Simulation summary

NbN (niobium(III) nitride) (Fm-3m), under a constant hydrostatic pressure of 4 GPa, in tension along [100], other stresses relaxed, stress and strain counted from the hydrostatic state by r2SCAN meta-GGA (remark: in r2SCAN the structure is unstable, or nearly so, even before it's strained) -> strain enthalpy at 15% tensile strain 241.0 meV/atom, strain enthalpy at 17.5% tensile strain 291.6 meV/atom